| compound | space group | method | average volume per atom [Å^3/atom] |
|---|---|---|---|
| orthorhombic In₂Te | Cmcm | PBEsol | 29.4 |